Simulation summary

Formula; Symmetry; Method; Elastic Debye temperature [K]
tetragonal Al2CTe; I-42d, tetragonal; DFT (PBEsol); 434.7